Simulation summary

We ran PET-OMat-S (machine-learned potential) on Zn5S4Se [R3m] (+2% uniaxial strain along [0001]) and found that its volume is 21.1 Å³/atom.
When Hg4 S1 Se1 Te2 [Aem2, No. 39] is calculated with DFT (PBEsol), the volume is 30.7 Å³/atom.